Simulation summary

Formula  Space group  System  Theory  Remark  Result
indium zinc oxide (amorphous, 2 In per 1 Zn)  -  O atom (bonded to 3 In and 1 Zn; 3.97 Å from the defect) at interstitial H (charge -1; as H on metal; nearest metals In at 1.9 Å, In at 1.9 Å, In at 2.5 Å, In at 3.1 Å and In at 3.4 Å)  HSE06 on r2SCAN geometries  such values missed their lab check; a learned potential made the glass; the structure isn't a minimum in HSE06; usually not the lowest form at this charge; includes a lasting rearrangement of the glass  quadrupole coupling C_Q of ¹⁷O -2.64 MHz
Ge-doped polar orthorhombic Hf$_{0.75}$Zr$_{0.25}$O$_2$ (Pca2₁) with Ge on 6.25% of cation sites  -  stress-free, one quasi-random Hf23Zr7Ge2O64 cell, uniform polarization reversal with the polar and spacer layers swapping roles  PBEsol  not checked against measurements  energy of the reversed state relative to the start, with the dopants left in place -1.7 meV per formula unit; spontaneous polarization (half the charge switched along c) 45.7 μC/cm²
cubic elemental rhodium  Fm$\bar{3}$m  kink in the {100}-microfaceted close-packed step (A step) on the (111) surface, unreconstructed, from the vicinal (659) surface with kinks 9.3 Å apart and terraces 8.8 Å wide, for the Rh atom with 11 neighbours within 3.20 Å  PBEsol  -  outward displacement from the bulk site (normal to the vicinal surface) 0.04 Å; mean change in its bond lengths from the bulk -0.3 %; centre of its occupied d states (relative to the Fermi level) -2.93 eV
Ir(111), with a quarter layer of O in fcc hollows (2×2)  -  Br atom (in Br3Ti; bonded to Ti) of reacted TiBr4 (split into Br3Ti (on Ir and O) and Br (on Ir)), coverage 0.98 per nm²  PBEsol ΔSCF on r2SCAN+rVV10 geometries  not checked against measurements; other products may be lower  core-level Br 3d5/2 binding-energy shift (relative to Br bonded to Ti in gaseous TiBr4, after adding the adsorbate-free surface's work function) -2.25 eV
an α-In2Se3-type monolayer of AlInS2Se (S-Al-Se-In-S from the bottom)  -  the polar form is the one with its fourfold metal below, in a form with sixfold metals and the middle anion centred (AbCaB), on its own relaxed lattice  PBEsol  not checked against measurements  energy relative to the polar form -89.92 meV per 5-atom cell
a free-standing (001) film of 6 cation layers cut from polar orthorhombic (Pca21) Hf0.5Zr0.5O2  -  polar axis c, Hf and Zr in alternate planes, with 1 HF taken up on each face per 26 Å² cell, faces named by its polarization as cut  r2SCAN on r2SCAN+rVV10 geometries  not checked against measurements; the film left that phase as it relaxed, and what it became depends on the search  excess energy per surface area (mean of both faces, relative to the crystal and free HF at 0 K) 0.036 J/m²; energy relative to the bulk monoclinic (P21/c) phase and free HF at 0 K 65.3 meV per cation
TaSi$_2$(10$\bar{1}$2) surface reaction SiH$_2$I$_2$* → SiHI$_2$* + H* (Si-terminated slab, 11.8 at./nm² of preadsorbed Si)  -  1.53 nm² cell  harmonic transition-state theory on optB88-vdW//rev-vdW-DF2  the same calculation in rev-vdW-DF2 missed its lab check on clean surfaces' barriers  log10 of the forward rate constant in s⁻¹ (200 °C) 7.5; log10 of the forward rate constant in s⁻¹ (300 °C) 8.3; log10 of the forward rate constant in s⁻¹ (400 °C) 8.9; log10 of the backward rate constant in s⁻¹ (300 °C, per site at unit coverages) -1.0; log10 of the reaction probability per collision from the gas (300 °C) -1.8
bare TiN(100)  -  C atom (in C9H21O3Ti; bonded to 3 H and C; one of 6 alike) of the adsorbed product of the step Ti(OiPr)4 → Ti(OiPr)3* + OiPr*, coverage 0.86 per nm²  r2SCAN ΔSCF on r2SCAN+rVV10 geometries  its lab check passed, but had no case like this; not fully relaxed in its magnetic state; the product may have lower forms; the hole is probably overscreened in this small cell  core-level C 1s binding energy (from the Fermi level, calibrated to one measured line) 286.22 eV